Computed values

| crystal | space group | case | functional | remark | result |
|---|---|---|---|---|---|
| MgMnVP2O8F2 | P-1 | neutral V interstitial, 30-atom cell | r2SCAN | - | maximum host-atom displacement Δr_max 0.333 angstrom |
| rhombohedral PtSSe | R-3m, #166 | isolated sheet, 4 ML | r2SCAN+D3(BJ) | - | EA 5.27 eV |
| orthorhombic CaRu2CP(100) | Cmcm, #63 | 5.7 Å thick layer | r2SCAN | - | WF 3.96 eV |
| orthorhombic La2Y2Hf3 | Amm2, #38 | - | PET-OMAD-S (machine-learned potential) | - | formation energy 0.17 eV atom⁻¹ |
| W3MoS4Se2Te2 | P3m1 | neutral Mo vacancy, 48-atom cell | SCAN+rVV10 | doubtful: the moment doesn't fit the electron count, so bands are partly filled on this k-mesh | calculated gap between the highest occupied and lowest unoccupied levels 0.000 eV |
| rhombohedral Ir2Ni3(10-11) | R-3m, #166 | 4.5 Å thick layer | r2SCAN | - | calculated band gap 0.00 eV |
| Mg2Cd2SeTe3 | C2 | neutral Te vacancy (site 1 of 3), 32-atom cell, from the pure elements | HSE06 | doubtful: it includes the strain energy of another functional's geometry | formation enthalpy 3.26 eV |
| tetragonal Ta4WMo5 | P4/mmm, #123 | V_Ta^0 (site 2 of 2), relative to the pure elements, supercell of 40 atoms | SG4 | doubtful: it includes the strain energy of another functional's geometry | formation enthalpy 5.30 eV |
| GeSbTe3 | - | isolated sheet | HSE06 | doubtful | WF 5.01 eV |
| RbMgAgTe2 | I-4m2 | (100) surface, 6.7 Å film | HSE06 | - | calculated direct band gap 1.252 eV |
| orthorhombic Cd7ZnS8 | Imm2, #44 | V_S^0 (next to 5 Cd and 1 Zn), supercell size: 32 atoms | r2SCAN | - | average outward breathing displacement of the defect's nearest neighbours -0.109 angstrom; maximum host-atom displacement Δr_max 1.104 angstrom |
| hexagonal MgPdGa | P-62m, #189 | - | HSEsol | - | density of states within about 0.2 eV of the Fermi energy 0.281 states/eV per atom |